When LaPd4Si12 (space group Im-3) is calculated with r2SCAN (remark: metallic, and in good metals electrons carry most of the heat), the B/G ratio is 16.4, the vl is 5.14 km s⁻¹, the S-wave velocity VS is 1.22 km s⁻¹, the average sound speed v_avg is 1.39 km s⁻¹, the Debye temperature TD is 160 K and the minimum phonon thermal conductivity is 0.63 W/(m K).
When Zn₈Sc₃Y (space group No. 156) is calculated with r2SCAN (remark: metallic, and in good metals electrons carry most of the heat), the B/G ratio is 1.66, the vl is 5.09 km s⁻¹, the S-wave velocity VS is 2.94 km s⁻¹, the average sound speed v_avg is 3.26 km s⁻¹, the Debye temperature TD is 377 K and the minimum phonon thermal conductivity is 0.92 W/(m K).
We ran r2SCAN on Lu₂BaO₄ (space group No. 227) and found that its B/G ratio is 3.46, its vl is 4.61 km s⁻¹, its S-wave velocity VS is 2.11 km s⁻¹, its average sound speed v_avg is 2.37 km s⁻¹, its Debye temperature TD is 276 K and its minimum phonon thermal conductivity is 0.75 W/(m K).
We ran r2SCAN on CaRb₂H₄ (space group No. 139) and found that its B/G ratio is 1.41, its vl is 3.90 km s⁻¹, its S-wave velocity VS is 2.35 km s⁻¹, its average sound speed v_avg is 2.60 km s⁻¹, its Debye temperature TD is 280 K and its minimum phonon thermal conductivity is 0.63 W/(m K).
When AuNb₂Hf₂ (space group No. 139) is calculated with r2SCAN (remark: metallic, and in good metals electrons carry most of the heat), the B/G ratio is 2.76, the vl is 4.20 km s⁻¹, the S-wave velocity VS is 2.08 km s⁻¹, the average sound speed v_avg is 2.33 km s⁻¹, the Debye temperature TD is 259 K and the minimum phonon thermal conductivity is 0.65 W/(m K).